Computed values

At the r2SCAN+rVV10 level, a neutral Ge atom on Si's site in H-terminated Si(001)-(2×1) under +3.0% in-plane strain (2.51 nm² supercell) shows an average bond length between Ge in the outermost atomic layer and its host neighbors of 2.44 Å, a d_mean of the Ge–host bonds, Ge in the 2nd atomic layer of 2.43 Å, a mean length of the Ge atom's bonds to the host (in the third atomic layer (between the dimer rows)) of 2.46 Å, a mean length of the Ge atom's bonds to the host (in the third atomic layer (under a dimer row)) of 2.41 Å, a mean length of the Ge atom's bonds to the host (in the fourth atomic layer (between the dimer rows)) of 2.44 Å and a mean length of the Ge atom's bonds to the host (in the fourth atomic layer (under a dimer row)) of 2.40 Å.